SevenNet-0 (machine-learned potential) gives cubic Ce1 In1 Ni2 (Fm-3m) a volume of 18 Å³/atom.

DFT-PBEsol predicts that orthorhombic As2 B1 In3 N2 (Pmm2) has a volume of 18 Å³/atom.

PET-MAD-S 1.6 (machine-learned potential) gives tetragonal La1 Na2 S4 Y1 (I-4m2) a volume of 24 Å³/atom.

DFT (LDA) predicts that rhombohedral Ga1 N2 Sb1 (R-3m) has a volume of 12 Å³/atom.

DFT-PBEsol gives Cu2CdSnSeTe3 (Ama2) a volume of 28 Å³/atom.

r2SCAN+rVV10 predicts that stannite-type CuMn<sub>2</sub>InSe<sub>4</sub> (I-42m) (-0.5% uniaxial strain along [110]) has a volume of 24 Å³/atom.

DFT-r2SCAN gives monoclinic Al5 As2 B1 N1 P3 (Pm) a volume of 18 Å³/atom.

rev-vdW-DF2 gives orthorhombic Mo1 Te4 W1 (Amm2) a volume of 26 Å³/atom.